With r²SCAN, we obtain for an O atom (bonded to 1 In and 3 Zn; 3.49 Å from the defect) at an O vacancy holding one H (charge +1; as H on metal; the missing O was bonded to 2 In, 1 Ga and 1 Zn; nearest metals In at 2.0 Å, Zn at 2.2 Å, In at 2.8 Å, Ga at 3.3 Å and Ga at 3.5 Å) in InGaZnO4 (amorphous, quench rate = 270 K/ps) (remark: such values missed their lab check; a learned potential made the glass; includes a lasting rearrangement of the glass; the sign means little, as η is near 1) a NQCC C_Q for ¹⁷O of -2.43 MHz and a quadrupolar asymmetry parameter ηQ of 0.99.